DFT results

RuAl2 (I4/mmm), neutral Ru-site vacancy (V(Ru)), under -0.5% of biaxial strain in the (001) plane, 27-atom cell, Ru-rich | PBEsol | formation enthalpy: 2.78 eV
ScGa2AlO6 (Cm), neutral Li interstitial, 30-atom cell, from the pure elements | PW91 (remark: doubtful: it includes the strain energy of another functional's geometry) | formation enthalpy: 0.76 eV
Ti3NbCo8 (P-4m2), neutral Ti vacancy (next to 12 Co, 2 Nb and 2 Ti), 24-atom cell, from the pure elements | rev-vdW-DF2 (remark: doubtful: it includes the strain energy of another functional's geometry) | formation enthalpy: 2.70 eV
TiTaRu2 (Fm-3m), neutral Ru-site vacancy (V(Ru)), 32-atom cell, from the pure elements | PBE | formation enthalpy: 1.47 eV